Ir₄NiPd₄ [Imm2] | HSE06 | calculated band gap: 0.00 eV